Computed values

Calculations on the (112̄0) surface plane of HfBaP₂ (space group No. 166) (9.7 Å film) with mTASK yield a computed Eg^dir of 0.313 eV.
With DFT-HSE06, we obtain for the (100) surface of Si2CGe (space group Fmm2) (5.2 Å film) a computed Eg^dir of 0.890 eV.
Calculations on the (010) surface plane of BaAs₃ (space group No. 14) (7.8 Å film) with DFT-PBEsol (remark: doubtful: the gap is so narrow that the bands may be crossed or inverted) yield a computed Eg^dir of 0.068 eV.
Calculations on RbNa4I5 (space group C2/m) with DFT-PBEsol yield a computed Eg^dir of 3.519 eV.